Li$_{3}$TaSe$_{2}$Te$_{2}$ in F$\bar{4}$3m was studied in GGA-PBEsol, where its energy relative to the Cmm2 order equals 3.350 meV/atom.